DFT results

formula	symmetry	case	theory	remark	result
Al$_4$AsN$_2$P	Pmm2	-	LDA	-	electronic DOS in a window of about ±0.4 eV centered on the Fermi energy 0.133 states/eV per atom
Cu3BiS4	I-42m	-	PBEsol	-	electronic DOS in a window of about ±0.4 eV centered on the Fermi energy 0.578 states/eV per atom
AlGa$_3$N$_2$PSb	Cm	-	PBEsol+D3(BJ)	-	electronic DOS in a window of about ±0.4 eV centered on the Fermi energy 0.219 states/eV per atom
HgGaAsTe	Cm	-	r2SCAN+SOC	-	electronic DOS in a window of about ±0.4 eV centered on the Fermi energy 0.077 states/eV per atom
HfRuSb	F$\bar{4}$3m	-	LDA	-	electronic DOS in a window of about ±0.4 eV centered on the Fermi energy 1.016 states/eV per atom
AgInSc	Amm2	-	SOGGA	-	electronic DOS in a window of about ±0.4 eV centered on the Fermi energy 0.696 states/eV per atom
Cd$_4$Cu$_4$S$_7$Se	P3m1	-	PBEsol	-	electronic DOS in a window of about ±0.4 eV centered on the Fermi energy 0.609 states/eV per atom
CaFe$_4$MgO$_6$	C2/m	-	PBEsol+SOC	-	electronic DOS in a window of about ±0.4 eV centered on the Fermi energy 0.539 states/eV per atom; highest spin magnetic moment among all atomic sites 3.603 μ_B; maximum absolute site-resolved orbital moment m$_{orb}$ 0.069 μ_B
Ge$_2$Nb$_2$TaZr	P4mm	-	AM05	-	electronic DOS in a window of about ±0.4 eV centered on the Fermi energy 0.445 states/eV per atom
Bi$_2$Ge$_3$SeTe$_5$	R3m	-	LDA	-	electronic DOS in a window of about ±0.4 eV centered on the Fermi energy 0.274 states/eV per atom
Al3BP3Sb	Pmm2	on the lattice of Al3BP3As	r2SCAN+D3(BJ)	-	electronic DOS in a window of about ±0.4 eV centered on the Fermi energy 0.072 states/eV per atom
AlGaRh$_2$Y	Fmm2	-	LDA	-	electronic DOS in a window of about ±0.4 eV centered on the Fermi energy 0.491 states/eV per atom
IrGe	Pnma	-	r2SCAN	-	electronic DOS in a window of about ±0.4 eV centered on the Fermi energy 0.485 states/eV per atom; maximum zone-centre vibrational frequency of the computational cell 263.6 cm^-1
Ba$_4$Pd$_4$SeTe$_3$	Imm2	biaxially strained by +2% in the (010) plane	BEEF-vdW	-	electronic DOS in a window of about ±0.4 eV centered on the Fermi energy 0.056 states/eV per atom
PdPtSTe$_3$	Cm	-	rVV10	-	electronic DOS in a window of about ±0.4 eV centered on the Fermi energy 0.479 states/eV per atom; maximum zone-centre vibrational frequency of the computational cell 227.7 cm^-1
C$_3$HfTi$_2$	P$\bar{3}$m1	under an applied pressure of 5 GPa	r2SCAN	-	electronic DOS in a window of about ±0.4 eV centered on the Fermi energy 0.122 states/eV per atom
Cu$_{10}$InSn	C2/m	(010) in-plane biaxial strain of -2.4%, no out-of-plane cell relaxation	HSE12s	doubtful	electronic DOS in a window of about ±0.4 eV centered on the Fermi energy 0.204 states/eV per atom
Al$_3$Co$_5$FeSi$_3$	Imm2	-	LDA	-	electronic DOS in a window of about ±0.4 eV centered on the Fermi energy 0.538 states/eV per atom; spin polarisation of the electronic states near the Fermi level 17.79 %; highest spin magnetic moment among all atomic sites 0.540 μ_B
Al$_3$Ga$_2$O$_8$	C2/m	biaxially strained by -2% in the (010) plane	LDA	-	electronic DOS in a window of about ±0.4 eV centered on the Fermi energy 0.357 states/eV per atom
Ca2Pd2Zn	C2/m	-	HSE06	-	electronic DOS in a window of about ±0.4 eV centered on the Fermi energy 0.335 states/eV per atom
ruthenium monoaluminide (RuAl)	P4/mmm	-	LDA	-	electronic DOS in a window of about ±0.4 eV centered on the Fermi energy 0.738 states/eV per atom
NbNi$_8$V$_3$	Immm	-	r2SCAN	-	electronic DOS in a window of about ±0.4 eV centered on the Fermi energy 0.650 states/eV per atom; maximum zone-centre vibrational frequency of the computational cell 288.2 cm^-1
GaRh$_6$Sn$_4$Zn	P6/mmm	-	optB86b-vdW	-	electronic DOS in a window of about ±0.4 eV centered on the Fermi energy 0.648 states/eV per atom
CGe$_2$Pb$_2$Si	P3m1	-	HSE03	-	electronic DOS in a window of about ±0.4 eV centered on the Fermi energy 0.171 states/eV per atom; maximum zone-centre vibrational frequency of the computational cell 591.6 cm^-1; formation energy referenced to the P3m1 phases of Pb$_2$SiGe$_3$ and Pb$_2$SiC$_3$ 84.81 meV/atom
CdFe$_9$Zn$_2$	Cmmm	-	rev-vdW-DF2	doubtful	electronic DOS in a window of about ±0.4 eV centered on the Fermi energy 1.064 states/eV per atom; spin polarisation of the electronic states near the Fermi level -1.27 %; highest spin magnetic moment among all atomic sites 1.751 μ_B
Hf3Ir6Zn2Ga	Immm	-	LDA	-	electronic DOS in a window of about ±0.4 eV centered on the Fermi energy 0.285 states/eV per atom
As$_2$PSc$_6$Se$_3$	C2/m	under uniaxial strain of +1.2% in the [100] direction	r2SCAN	-	electronic DOS in a window of about ±0.4 eV centered on the Fermi energy 0.406 states/eV per atom; strain energy 1.340 meV/atom; tension-positive uniaxial stress 1.792 GPa
HfNb$_7$Ta	Cm	-	WC	-	electronic DOS in a window of about ±0.4 eV centered on the Fermi energy 1.414 states/eV per atom
Ti6CN5	P-31m	-	rSCAN	-	electronic DOS in a window of about ±0.4 eV centered on the Fermi energy 0.329 states/eV per atom
BaNbO$_8$P$_2$	C2/m	-	optB86b-vdW	doubtful: a missing or small moment may come from starting with too little spin, or none	electronic DOS in a window of about ±0.4 eV centered on the Fermi energy 0.516 states/eV per atom
RuCo2Ni2	C2/m	-	MS-PBEl	-	electronic DOS in a window of about ±0.4 eV centered on the Fermi energy 1.146 states/eV per atom; spin polarisation of the electronic states near the Fermi level -37.69 %; highest spin magnetic moment among all atomic sites 1.854 μ_B
In3GaSb2	P-3m1	-	HSE06	-	electronic DOS in a window of about ±0.4 eV centered on the Fermi energy 0.327 states/eV per atom; maximum zone-centre vibrational frequency of the computational cell 119.4 cm^-1; formation energy referenced to the P63/mmc phases of In$_2$Sb and Ga$_2$Sb 9.921 meV/atom